Simulation summary

crystal, space group, theory, mean atomic volume [A^3/atom]
GaMnPdBa, Cm, r2SCAN, 25
ZnCdS2, Pmn21, Stillinger-Weber (force field), 22
NbTi2CN2, I4mm, r²SCAN+SOC, 10
Ir2Mo, Pnma, MACE-MPA-0 (machine-learned potential), 15
BeGeN2, I-42d, PET-OMAD-S (machine-learned potential), 9
Mo5V, Cmmm, PET-OMat-S (machine-learned potential), 15
Pt3SnTe8, P-3m1, PBEsol, 26
Al5P2Sb3, I-4m2, PBEsol, 25